First-principles data

Q: What does rev-vdW-DF2 give for Mo(CH2CHCHCH2)2(CH2CHCHCH)/Mo(110)?
A: The d_Mo–H of the adsorbed species is 2.02 Å.